Calculated properties

compound, symmetry, theory, calculated VBM–CBM gap [eV]
PuNa2KBr6, "R3, no. 146", hybrid DFT (HSE06), 3.53
MoWFe2Sr4O12, "P-1, no. 2", hybrid DFT (HSE06), 0.30